Simulation summary

## KAgCl3 in C2/c
r²SCAN results
bulk modulus: 16 GPa